Calculated properties

formula  space group  case  method  volume [Å3/atom]
Pd$_4$Ru$_2$Sc$_3$Zr$_3$  I4/mmm  -1.6% biaxial strain in the (110) plane  r2SCAN+SOC  17